Computed values

Within HSE06 ΔSCF on r2SCAN geometries, a complex of Sc at the Ga position and In at the Ga position in hexagonal GaN (charge 0, atom: Sc with 4 N at 2.05 to 2.07 Å, part of the defect) (remark: such values missed their lab check, which had only other elements) is found to have a Sc 2p XPS chemical shift vs. Sc on the Ga site (q = 0) of -0.06 eV.